Computed values

| compound | space group | case | theory | remark | result |
|---|---|---|---|---|---|
| gas-phase DEA reaction CoH2 + e⁻ → CoH⁻ + H | - | - | B2GP-PLYP-D3(BJ)//ωB97X-D3(BJ) | not checked against measurements; a ground state's spin is unsure | 0 K thermochemical limit for the reaction 2.16 eV |
| gas-phase reaction SiHMe3 + H2O → SiHMe2(OH) + CH4 | - | - | PBE0-D3(BJ) | - | heat of reaction at 298 K (ΔH, negative if exothermic) -92.0 kJ mol⁻¹; ΔS_rxn at 298 K and 1 bar 5 J/(mol K) |
| O interstitial near the SiO2/Si3N4 interface | - | 3.2 Å into the amorphous Si3N4 from interface 1, bonded to 2 Si at charge 0, bonded to 2 Si at charge -2 | r2SCAN | one site in one model; shallow levels aren't counted; probably a metastable form | stable charge state with the Fermi level at the conduction band minimum of a-Si3N4 -2 e |
| Hf0.5Zr0.5O2 + 6.25 at.% Sc (cation basis), orthorhombic Pbca, antipolar, with 1.56% of O sites empty to balance the dopant charge | - | clamped to the polar phase's (001) plane at -2% biaxial strain, in its own lowest orientation, one quasi-random Hf15Zr15Sc2O63 cell | HSE06 on r2SCAN+rVV10 geometries | not checked against measurements | highest occupied level relative to that of the polar Pca2_1 film, aligned at the anions -0.17 eV; conduction band minimum relative to that of the polar Pca21 film (aligned at the anions) -0.05 eV |
| wurtzite zinc(II) oxide | - | arsenic dopant on an oxygen site, charge 0, spin 1/2, about Cs symmetry, nucleus: As with 4 Zn at 2.33 to 2.35 Å, part of the defect and with the most spin | r2SCAN on HSE06 geometries | - | ⁷⁵As nuclear quadrupole coupling constant 233 MHz; Voronoi spin population of the atom 0.488 electrons |
| a-Al2O3/a-In3GaZn2O8 stack | - | O vacancy with added 2 H (charge +4; 5.7 Å into the amorphous In3GaZn2O8 from the interface; nearest its centre are O at 1.4 Å, In at 1.8 Å and In at 2.1 Å) in a stack | PBEsol on HSE06 geometries | atoms' shifts narrowly missed their lab check; one small model of the interface; includes a wider rearrangement of the stack; the passivant doesn't stay bonded at the defect; the defect has rebonded away from its first site | initial-state contribution to the defect-induced O 1s binding-energy shift of an atom 1.4 Å from the defect's center 1.90 eV; initial-state contribution to the defect-induced In 3d binding-energy shift of an atom 1.8 Å from the defect's center 1.08 eV; initial-state contribution to the defect-induced In 3d binding-energy shift of an atom 2.1 Å from the defect's center 1.22 eV; initial-state contribution to the defect-induced O 1s binding-energy shift of an atom 2.6 Å from the defect's center 1.05 eV; initial-state contribution to the defect-induced O 1s binding-energy shift ΔE_B of an individual atom 3.0 Å from the defect center (algebraically lower of 2 distinct shifts at that distance) 0.88 eV; initial-state O 1s BE shift due to the defect for the atom with the higher of 2 distinct values 3.0 Å from its center 2.38 eV |
| silicon-doped wurtzite GaN (18.8% of the cation sites) with 6.25% compensating cation vacancies | - | stress-free, one quasi-random Ga36Si9N48 cell, lowest unconstrained path found for polarization reversal in 48 formula units | r2SCAN+rVV10 | - | average volume per cation in the transition-state structure 21.81 Å3; c/a ratio at the transition state 1.631; calculated bandgap (at the transition state) 2.1 eV |
| isolated Ne⁰–Os⁰ atom pair | - | lowest electronic state found, spin-unrestricted | scalar-relativistic MP2 | unlike r2SCAN's | 2M_S at R = 1.6 Å 4 |
| amorphous In-Ga-Zn oxide (In:Ga:Zn = 1:3:2) | - | O atom (bonded to 2 In and 1 Ga at 1.80 to 2.24 Å), defect-free, quenched sample 4 | r2SCAN | such values missed their lab check; a learned potential made the glass | nuclear quadrupole coupling constant C_Q of ¹⁷O 5.37 MHz; EFG asymmetry parameter η 0.30 |
| diamond-cubic germanium | Fd-3m | - | r2SCAN | - | isotropic on-site force constant of Ge 11.7 eV/Å² |
| TiN (100), bare | - | MoO2Cl2 adsorbed, 1.16 nm² cell | r2SCAN+rVV10 | not checked against measurements | E_ads of the molecule (negative = bound) -4.87 eV |
| α-cristobalite SiO2(101) with 4.9 single silanols per nm² | - | band of the bend of CH bonded to two C and Hf (mixed with the rock of CH3 bonded to N; the 3rd highest in wavenumber of 6 such; 2 modes per cell) at the reacting site after the step O-H* + HfCp(NMe2)3 → O-Hf(C5H5)(NMe2)2* + HNMe2, 1.6 nm² cell | PBEsol | not checked against measurements; the product may have lower forms; rough, from few k-points | absolute IR intensity A per cell (E ∥ surface, both directions summed) 5.9 km/mol |
| AlHCp adsorbed on Al-terminated RuAl(100) | - | - | r2SCAN+rVV10//rev-vdW-DF2 | the same calculation in rev-vdW-DF2 missed its lab check | formation energy w.r.t. Al(s) + CH4(g) + H2(g) 5.74 eV |
| gas-phase reaction BiH2(CF3) → BiH2 + CF3 | - | - | r2SCAN-D4//PBE0-D3(BJ) | not checked against measurements | bond dissociation enthalpy (BDE) at 298 K 187.5 kJ mol⁻¹ |
| bcc Mo(110) / Zr-terminated P6/mmm Zr4Al3(10-10) junction | - | listed from the bottom up, matched at 12:3 surface cells, strained by up to 2.9%, close-packed rows parallel | PBEsol | the same calculation in r2SCAN missed its lab check; an idealized interface | W_ad (Zr4Al3 on Mo) 3.98 J m⁻² |
| +2 charge state of the peroxide created when holes self-trap in amorphous Ga2O3 | - | on atoms within a few Å of an O site at the top of the valence band, originally bonded to Ga at 1.81 Å, Ga at 1.90 Å, Ga at 1.94 Å | HISS | a learned potential made the glass; not checked against measurements, and a related check on crystals missed; one site in one model; includes a lasting rearrangement of the glass | trap depth E_c − E_t (+2/0) 3.18 eV; trap level E_t − E_v (+2/0) 1.54 eV |
| surface reaction SiHCl2* → SiCl2* + H* on the Ni-terminated δ-Ni2Si(100) surface (axes b < a < c) | - | - | harmonic transition-state theory on rev-vdW-DF2 | this method missed its lab check on barriers | log10 of the forward rate constant in s⁻¹ at 200 °C 11.1; log10 of the forward rate constant in s⁻¹ at 300 °C 11.5; log10 of the forward rate constant in s⁻¹ at 400 °C 11.8; log10 of the reverse rate constant in s⁻¹ at 300 °C, per site at unit coverages 12.6 |
| dissociative (e,2e) reaction of gas-phase HfH2F2 leading to neutral HfH2F and the F⁺ ion | - | - | CCSD(T)//ωB97X-D3(BJ) | not checked against measurements; a structure keeps a stray imaginary mode | 0 K thermochemical limit for the reaction 24.60 eV |
| substrate-free ZrO2 film 6 cation layers thick, cut parallel to the (110) plane of the tetragonal P42/nmc crystal | - | indexed on a 3.6 × 3.6 × 5.2 Å cell, with 2 × (O replaced by NH) on each face per 26 Å² cell | r2SCAN+rVV10 | not checked against measurements | energy of the parent bulk crystal relative to the bulk monoclinic (P21/c) phase 60.9 meV per cation |
| gaseous SiCpH | - | name: (cyclopentadienyl)hydridosilicon | binary-encounter-Bethe (BEB) theory on Hartree-Fock orbitals with an ωB97M-V threshold | not checked against measurements | ionization rate constant K_iz for Maxwellian electrons at T_e = 2 eV 9.4e-16 m³/s; ionization rate constant K_iz for Maxwellian electrons at T_e = 3 eV 5.7e-15 m³/s; ionization rate constant K_iz for Maxwellian electrons at T_e = 5 eV 2.9e-14 m³/s; ionization rate constant K_iz for Maxwellian electrons at T_e = 10 eV 1.2e-13 m³/s |
| Si0.5Ge0.5(100) surface with OH on the Si atom and H on the Ge atom of every dimer, on alternating sides of the dimer row | - | etch step (*Ge)2(*GeH)Si(OH) + HF(g) + H2O(g) → (*Ge)2(*GeH)SiF + H2O(g) + H2O(g) (HF replacing OH, with H2O as the proton's relay), at the Si that starts bonded to O at 1.66, Ge at 2.39, Ge at 2.39 and Ge at 2.46 Å, whose 1.66 Å bond breaks, 1.22 nm² cell | rev-vdW-DF2//r2SCAN+rVV10 | not checked against measurements; one random arrangement of the alloy | co-adsorption energy of the two reactant molecules (negative if bound) -1.22 eV; E_rxn (non-interacting products minus non-interacting reactants) -0.36 eV; reaction energy ΔE_r (free reactants to adsorbed products, desorption excluded) -1.12 eV; total desorption energy of the two gaseous products 0.76 eV |
| Cu2/H-Si(110), with one H on every top Si atom | - | lowest heaped or upright form | r2SCAN+rVV10 | - | smallest Cu-Cu separation within the cluster 2.21 Å; distance to the nearest surface H atom 1.64 Å; cluster-projected net spin moment, Hirshfeld scheme 0.0 μ_B; cluster/support interaction energy with the isolated cluster kept at its adsorbed geometry (positive for attraction) 1.48 eV |
| gaseous GeCl3(OtBu) | - | name: (tert-butoxy)trichlorogermane | ωB97M-V//ωB97X-D3(BJ) | - | anion energy change on optimisation from the neutral molecule's geometry -1.47 eV |
| the gas-phase ion-pair formation e⁻ + GaH2(NHMe) → GaH2⁻ + NHMe⁺ (rearranged) + e⁻ | - | - | ωB97M-V//ωB97X-D3(BJ) | not checked against measurements | 0 K thermochemical limit for the reaction 8.42 eV |